DFT results

Co (space group Fm-3m, cubic) (spins alternating (111) planes) was studied in WC (remark: doubtful: it includes the strain energy of another functional's geometry), where its relative energy (reference: run with ferromagnetic initial moments) equals 178.1 meV per Co atom.